Computed values

Compound & Symmetry & System & Theory & Density of states N(E) averaged over approximately EF ± 0.2 eV [states/eV per atom] \\
\hline
PdPt4 & C2/m & at 12 GPa & LDA (VWN) & 1.778 \\